Calculated properties

scheelite-type NaO4Re by DFT (r2SCAN) => √⟨u²⟩ per Cartesian component for Na at 0 K 0.075 angstrom, √⟨u²⟩ per Cartesian component for Re at 0 K 0.035 angstrom, √⟨u²⟩ per Cartesian component for O at 0 K 0.065 angstrom